First-principles data

We ran harmonic transition-state theory on rev-vdW-DF2 on the bond-breaking step HCHO* → HCO* + hydrogen adatom on molybdenum (110) with a preadsorbed CH$_{2}$CHCHCH$_{2}$ density of 1.8 nm⁻² (periodic surface cell of 1.12 square nanometres) (remark: this method missed its lab check on clean surfaces' barriers; the layer has a lower arrangement that the search missed) and found that its decadic logarithm of the forward rate coefficient in s⁻¹ at 200 °C is 10.0, its decadic logarithm of the forward rate coefficient in s⁻¹ at 300 °C is 10.6, its decadic logarithm of the forward rate coefficient in s⁻¹ at 400 °C is 11.0 and its log10 of the reverse rate constant in s⁻¹ at 300 °C, per site at unit coverages is 4.6.

We ran r²SCAN-D4/SMD//B3LYP-D4 on HF$_{2}$⁻-induced Si–Si cleavage of Si(SiH$_{3}$)F$_{2}$-SiH$_{3}$ in water (cluster model for Si) (plus 4 explicit H2O, etchant conc. 1 M, proceeding associatively) (remark: this method missed its lab check; the change with temperature is unreliable) and found that its log10 k (Eyring, per bond, k in s⁻¹, 80 °C, 1 M etchant) is 4.9.

We ran harmonic transition-state theory on r²SCAN+rVV10//rev-vdW-DF2 on the reaction Ti(CH3)2Cp2* → Ti(CH2)(CH3)Cp2* + H* on Si/Ti-terminated Ti5Si3(0001) (remark: the same calculation in rev-vdW-DF2 missed its lab check on barriers; run without spin, with rev-vdW-DF2's change with spin added; the program warned about an electronic state; only an estimate, as no saddle converged) and found that its decadic logarithm of the forward rate coefficient in s⁻¹ at 200 °C is 7.5, its decadic logarithm of the forward rate coefficient in s⁻¹ at 300 °C is 8.5, its decadic logarithm of the forward rate coefficient in s⁻¹ at 400 °C is 9.2 and its reactive sticking coefficient at 300 °C (log10) is 0.0.

When O on P's site next to interstitial H in zinc-blende InP [F-43m] (charge +1, spin 1/2, about C3v symmetry, nucleus: In with 4 P at 2.55 to 2.56 Å, 6.19 Å from the atom with the most spin, mean of 3 alike) is calculated with HSE06 (remark: this charge is never the stable one), the spin-up minus spin-down electron count in the atom's Voronoi cell is 0.015 electrons, the integrated s spin density inside the atomic PAW sphere is 0.004 electrons, the N$_{p}$↑ − N$_{p}$↓ in the atom's PAW sphere is 0.009 electrons and the d-orbital spin population in the atom's PAW sphere is 0.004 electrons.

When the reaction O-WF5* + MeOH → O-WF4(OMe)* + HF (co-reactant's ligand exchange; following O-H* + WF6 → O-WF5* + HF; the grafted W is bonded to one O of the surface) on hydroxylated α-cristobalite SiO$_{2}$(101) (single silanols, 4.9 OH/nm²) (computational cell spanning 1.63 nm^2) is calculated with r²SCAN+rVV10 (remark: not checked against measurements), the reactant adsorption energy (negative if bound) is -0.84 eV, the net energy change from isolated reactants to isolated products is -0.23 eV, the ΔE (separated reactants → adsorbed products, before desorption) is -0.70 eV and the ΔE$_{des}$ (gaseous product) is 0.47 eV.

When Cu in an interstitial position paired with a Sc-on-Hf substitution in m-HfO$_{2}$ (total magnetization (μB): 0 for q = +2, 1 for q = +1) is calculated with HISS (remark: such values missed their lab check), the spectral width of the emission at T = 0 K (e⁻ capture, initial q = +2) is 0.63 eV.

When La on Zr's site next to Ta on Hf's site in HfZrO4 [Pc] (polar orthorhombic phase, Hf and Zr in alternate (001) planes, charge -1, spin 1/2, about C1 symmetry, nucleus: O with 1 Hf at 2.07 Å, 2 Zr at 2.19 to 2.20 Å and 1 Ta at 2.30 Å, 2.3 Å from the atom with the most spin) is calculated with DD-PBE0 on HSE06 geometries, the ¹⁷O isotropic hyperfine coupling constant is 0.17 MHz, the anisotropic ¹⁷O hyperfine coupling constant b (A∥ = a + 2b) is -3.25 MHz and the spin-up minus spin-down electron count in the atom's Voronoi cell is 0.033 electrons.

We ran RPBE on a dangling bond of N3≡Si• type near the Si$_{3}$N$_{4}$ interface with both polar faces of Al$_{0.25}$Ga$_{0.75}$N (5.1 Å into the amorphous Si3N4 from interface 2, the N face, (000-1), of Al0.25Ga0.75N against Si3N4, total charge 0, reaction: Si• + NH3 → Si-NH2 + H) (remark: one path at one site in one model; the bonds that change differ from those named; not checked against measurements) and found that its E$_{TS}$ − E$_{FS}$ is 0.00 eV.

When amorphous In-Zn oxide (In:Zn = 2:1) (defect-free) is calculated with LAK on r²SCAN geometries (remark: such values missed their lab check, which had only other elements; a learned potential made the glass), the average absolute indium-115 quadrupole coupling constant C_Q (mean of 8 quenched samples) is 195 MHz, the average absolute indium-115 quadrupole coupling constant C_Q (smallest of 8 quenched samples) is 183 MHz, the maximum over 8 quenched structures of the average absolute quadrupolar coupling C_Q for ¹¹⁵In is 219 MHz and the 1σ scatter of the mean absolute C_Q = e²qQ/h of ¹¹⁵In over 8 quenched samples is 12 MHz.

When a Ga atom (bonded to 4 O; 3.74 Å from the defect) at an O vacancy holding one H (charge -1; as H on metal; the missing O was bonded to 3 Ga and 1 Zn; nearest metals Ga at 1.5 Å, Ga at 1.8 Å, Zn at 2.2 Å, Ga at 2.4 Å and Zn at 3.4 Å) in amorphous In-Ga-Zn oxide (In:Ga:Zn = 1:4:1) is calculated with LAK on r²SCAN geometries (remark: such values missed their lab check; a learned potential made the glass; it may ionize in a larger cell; metals trap two of the electrons, and in HSE06 such forms are almost never as stable as charge +1), the quadrupole interaction constant C_Q of the ⁷¹Ga nucleus is -13.0 MHz.

We ran r²SCAN+rVV10 with PBEsol's Born charges and ε∞ on Ruddlesden-Popper-type Sr$_{5}$Ti$_{4}$O$_{13}$ with tin substituting for 2 of the titanium atoms in 2 formula units (lowest arrangement found, stress-free, space group Aea2, the ideal Ruddlesden-Popper cell's axes a ≤ b, single domain at 0 K and fixed strain) (remark: this method missed its lab check; a very soft mode makes the permittivity uncertain along one axis; functionals disagree over twofold along one direction; functionals disagree on whether it's polar; its symmetry isn't settled) and found that its avg. static dielectric constant κ is 1320, its static relative permittivity along the a axis is 1960, its static ε$_{r}$ along b is 1960 and its c-axis static κ is 26.7.

When an F atom (bonded to Mo; accepting 2 H bonds from N) of intact adsorbed MoF6 on OH/NH-terminated β-Si$_{3}$N$_{4}$(0001) with 6.0 OH nm⁻² and 6.0 NH nm⁻² (at a coverage of 0.67/nm²) is calculated with r²SCAN ΔSCF on r²SCAN+rVV10 geometries (remark: not checked against measurements; the surface is metastable, as it has a lower form; a bond of the surface opens; less sure, as electrons probably drifted into a level that the hole pulls down), the F 1s binding energy shift relative to F bonded to Mo in gas-phase MoF$_{6}$ is -3.50 eV and the F 1s core-level shift minus its initial-state part, relative to F bonded to Mo in gas-phase MoF$_{6}$ is -1.23 eV.